AgBr6CuRb [No. 8] by r2SCAN+rVV10 -> energy of formation -0.7 eV/atom
Pt6SnTe2 [No. 107] by r²SCAN -> electrons per atom (filled shells, Pt 5d) 9.0, band centre from the Fermi level (filled shells, Pt 5d) -3.59 eV, electrons per atom (filled shells, Sn 5s) 1.4, band centre from the Fermi level (filled shells, Sn 5s) -8.78 eV, electrons per atom (filled shells, Sn 5p) 2.5, band centre from the Fermi level (filled shells, Sn 5p) -5.46 eV